{"compound": "orthorhombic CaCr3O7", "space_group": "Pmmn, No. 59", "method": "PBE+U", "E_form [eV per atom]": -2.15}
{"compound": "hexagonal HfO6Sn5", "space_group": "P-6, No. 174", "method": "DFT-PBE", "remark": "doubtful: it includes the strain energy of another functional's geometry", "E_form [eV per atom]": -1.35}